DFT results

When tetragonal YCoNiSi2 (I-4m2, No. 119) is calculated with DFT-r2SCAN, the reflectance (450 nm) is 37 %, the reflectance (550 nm) is 39 %, the reflectance (633 nm) is 48 % and the reflectance (650 nm) is 51 %.